First-principles data

## Cs4ZrTe3Se (R3c)
r2SCAN+rVV10 with independent particles and HSE06's gap, at 589 nm results
birefringence Δn at 589 nm for a photon energy below the direct gap: 0.080
index of refraction at λ = 589 nm (if hν is below the direct bandgap): 2.29

## GeSb2I2 (R-3m), temperature: 300, bands: hse06, carriers: holes, doping: 19
AMSET (r2SCAN's bands fitted to HSE06's, with spin-orbit coupling) results
Seebeck coefficient calculated with AMSET at room temperature and a hole concentration of 10¹⁹ cm⁻³: 163 uV/K

## LiIn2P2 (R-3m)
r2SCAN meta-GGA results
mean atomic volume: 23.0 Å³ per atom

## Ba2Hg3 (Immm)
r2SCAN+rVV10 results
crystal density: 8.77 g/cc
energy above the lowest-energy combination of other phases: 70 meV atom⁻¹
E_coh: 1.87 eV per atom
DOS at the Fermi level: 0.71 per eV per atom

## Hf3InN (Cmcm)
r2SCAN+rVV10 results
ΔH_f: -1.01 eV per atom

## LaMgPb (P-62m)
r2SCAN meta-GGA results
ΔH_f: -0.56 eV per atom

## beta-magnesium molybdate
r2SCAN+rVV10 results
ΔH_f: -2.51 eV per atom
experiment: formation enthalpy -329.9 kcal/mol (298 K)

## SrZn5 (P6/mmm)
r2SCAN meta-GGA results
ΔH_f: -0.23 eV per atom

## nickel beryllide (NiBe) (Pm-3m), wavelength: 555, thickness: 10
PBEsol, for the best-conducting or the mean polarisation results
remark: above a zero of ε1 at 3.97 eV that is too damped to count
energy of the lowest-lying plasmon mode for the most conducting or the mean polarization: 18.74 eV

## Re2Al (I4/mmm)
r2SCAN, from the Fermi surface results
average plasma frequency: 4.86 eV

## LaAsO4 (I41/a)
r2SCAN meta-GGA results
electron band mass: 1.14 m_0

## Li2BaCu2Si2 (R-3m), wavelength: 633, thickness: 10
r2SCAN meta-GGA results
CIELAB a*: 3
color coordinate b*: 36
CIELAB chroma C*_ab: 36
solar-weighted absorptance of a planar surface: 42 %
daylight transmittance at a film thickness of 10 nm: 63 %
width of the hyperbolic energy window: 0.15 eV

## CoGe (P-62m)
phonons alone in PBEsol, at 300 K results
electron mean free path at room temperature: 19.1 nm

## CsTaB2O6 (Pmn21)
r2SCAN meta-GGA results
remark: without LO-TO splitting
top zone-centre optical mode: 1532 1/cm

## SrPt2B2C (I4/mmm)
anisotropic Eliashberg theory in PBEsol results
superconducting transition temperature from anisotropic Eliashberg theory: 0.0 K

## Janus SnSeS
r2SCAN+rVV10 results
minimum optical vibrational frequency: 145 1/cm
maximum zone-center phonon frequency with LO-TO splitting: 329 1/cm